First-principles data

compound  space group  theory  result
AlSCl  C2/m  r2SCAN+rVV10  field gradient Vzz (Al) -1.76 ×10²¹ V/m²; field gradient's asymmetry (Al) 0.83; quadrupole coupling size (Al) 6.25 MHz; highest NQR line (Al) 1.70 MHz; field gradient Vzz (S) -3.46 ×10²¹ V/m²; field gradient's asymmetry (S) 0.91
Ba2RhBi6  P-3m1  r2SCAN+rVV10  field gradient Vzz (Ba) 2.53 ×10²¹ V/m²; field gradient's asymmetry (Ba) 0.00; quadrupole coupling size (Ba) 14.5 MHz; highest NQR line (Ba) 7.23 MHz; field gradient Vzz (Rh) -3.60 ×10²¹ V/m²; field gradient's asymmetry (Rh) 0.00
AuAsF6  Ia-3  r2SCAN  field gradient Vzz (As) -0.16 ×10²¹ V/m²; field gradient's asymmetry (As) 0.00; quadrupole coupling size (As) 1.20 MHz; highest NQR line (As) 0.600 MHz; field gradient Vzz (F) 20.8 ×10²¹ V/m²; field gradient's asymmetry (F) 0.09
Mg4MnPt5  P4/mmm  r2SCAN  field gradient Vzz (Mn) -2.21 ×10²¹ V/m²; field gradient's asymmetry (Mn) 0.00; quadrupole coupling size (Mn) 17.6 MHz; highest NQR line (Mn) 5.29 MHz